Computed values

## Si(110) with adsorbed H covering the rest of the surface, band of the Si-H stretch of SiH2 bonded to two Si (2 modes per cell) at the reacting site after the step Si2H6(g) → Si2H5* + H* (at two bonded surface atoms (bare Si and bare Si)), simulation cell of 1.3 nm²
DFT-PBEsol results
remark: not checked against measurements; the product may have lower forms
surface-normal component of the infrared intensity per cell: 5.9 km/mol